| Compound | Space group | Method | Average of the 2 shortest interatomic distances from the In site [Å] |
|---|---|---|---|
| Cs2InCuO2 | C2/m | DFT (PBEsol) | 2.326 |
| In₂GeO₂ | C2/c | DFT (PBEsol) | 2.458 |